We ran DFT-r2SCAN on Sc2Rh4Pd2B (scandium rhodium palladium boride) (space group #139) and found that its electrons per atom (filled shells, B 2p) is 2.4 and its band centre from the Fermi level (filled shells, B 2p) is -4.68 eV.